Computed values

HSE06 on r²SCAN geometries run on amorphous InGaZnO4, In atom (bonded to 6 O; to 5 O without the defect; 2.78 Å from the defect) at interstitial H (charge -1; as a hydroxyl; nearest metals Zn at 2.2 Å, Zn at 2.4 Å, In at 2.8 Å, Ga at 2.9 Å and Zn at 3.1 Å) (remark: such values missed their lab check, which had only other elements; a learned potential made the glass; metals trap two of the electrons, and in HSE06 such forms are almost never as stable as charge +1; includes a lasting rearrangement of the glass) finished: ¹¹⁵In NMR quadrupolar coupling parameter C_Q = 112 MHz